* ThRhSn (P-62m, hexagonal), neutral vacant Th site (Va_Th), thorium-rich environment: DFT-r2SCAN formation energy E_f 3.1 eV
* La2AlTe (Cmcm, orthorhombic), neutral vacant Al site (Va_Al), aluminum-rich environment: r²SCAN+rVV10 formation energy E_f 1.9 eV
* Mg3HgTe4 (I-42m), neutral Te vacancy, Te-rich: r²SCAN+rVV10 formation energy E_f 2.6 eV
* In4AsSe3 (I4/mmm, tetragonal), neutral vacant Se site (Va_Se), selenium-rich environment: r²SCAN+rVV10 formation energy E_f 1.5 eV
* Bi10Te3 (R-3m, rhombohedral), neutral vacant Bi site (Va_Bi), bismuth-rich environment: r²SCAN+rVV10 formation energy E_f 0.3 eV
* MgGa2GeN4 (Pmn21), neutral Ga vacancy, Ga-rich: DFT-r2SCAN formation energy E_f 7.5 eV
* Ag2MgSiSe4 (I-42m, tetragonal), neutral vacant Se site (Va_Se), selenium-rich environment: DFT-r2SCAN formation energy E_f 2.3 eV
* DyAgO2 (R-3m, rhombohedral), neutral vacant O site (Va_O), oxygen-rich environment: DFT-r2SCAN formation energy E_f 4.7 eV
* double perovskite lanthanum zinc titanate, neutral vacant O site (Va_O), oxygen-rich environment: DFT-r2SCAN formation energy E_f 5.7 eV
* BaMn2Ru4O11 (C2/c, monoclinic), neutral vacant O site (Va_O), oxygen-rich environment: DFT-r2SCAN formation energy E_f 3.2 eV
* ScTi4N6 (Cmcm, orthorhombic), neutral vacant N site (Va_N), nitrogen-rich environment: DFT-r2SCAN formation energy E_f 2.8 eV
* LiAuS (Fddd, orthorhombic), neutral vacant S site (Va_S), sulfur-rich environment: DFT-r2SCAN formation energy E_f 2.2 eV
* BaAg4Te3 (P4/mmm, tetragonal), neutral vacant Ag site (Va_Ag), silver-rich environment: r²SCAN+rVV10 formation energy E_f 0.1 eV
* Gd3MgN (Pm-3m, cubic), neutral vacant N site (Va_N), nitrogen-rich environment: r²SCAN+rVV10 formation energy E_f 4.1 eV
* ε-indium(II) selenide, neutral vacant In site (Va_In), indium-rich environment: r²SCAN+rVV10 formation energy E_f 2.6 eV
* Ti2FePd9 (P4/mmm, tetragonal), neutral vacant Pd site (Va_Pd), palladium-rich environment: DFT-r2SCAN formation energy E_f 1.9 eV